With r²SCAN+SOC, we obtain for the (112̄0) TaNbInC surface [P6̄m2] (slab thickness = 7.9 Å) an electronic DOS in a window of about ±0.2 eV centered on the Fermi energy of 0.625 states/eV per atom.
With HSEsol, we obtain for the (100) ThIrSi₃ surface [I4mm] (slab thickness = 4.2 Å) an electronic DOS in a window of about ±0.2 eV centered on the Fermi energy of 0.396 states/eV per atom.
Calculations on Hf₅RuRh₄ [P4/mmm] with DFT (LDA) yield an electronic DOS in a window of about ±0.2 eV centered on the Fermi energy of 0.743 states/eV per atom.
With r²SCAN-L, we obtain for Ti₆BP₂ [P6̄2m] an electronic DOS in a window of about ±0.2 eV centered on the Fermi energy of 0.353 states/eV per atom.
Calculations on the (110) HfAuCuZn surface [F4̄3m] (slab thickness = 8.9 Å) with DFT-r2SCAN yield an electronic DOS in a window of about ±0.2 eV centered on the Fermi energy of 0.504 states/eV per atom.
With HSE12, we obtain for the (110) surface of TaNbCo [Fmmm] (4.3 Å film) an electronic DOS in a window of about ±0.2 eV centered on the Fermi energy of 0.650 states/eV per atom.
Calculations on Co₂Pt₂NiAl [C2/m] with vdW-DF-cx yield an electronic DOS in a window of about ±0.2 eV centered on the Fermi energy of 1.153 states/eV per atom, a spin polarization P close to the Fermi level of -62.05 % and a maximum site-projected spin moment of 1.595 Bohr magnetons.
Calculations on the (112̄0) Pt₂PdNi₄ surface [R3m] (slab thickness = 5.3 Å) with DFT-PBEsol yield an electronic DOS in a window of about ±0.2 eV centered on the Fermi energy of 1.889 states/eV per atom, a spin polarization P close to the Fermi level of -66.28 % and a maximum site-projected spin moment of 0.951 Bohr magnetons.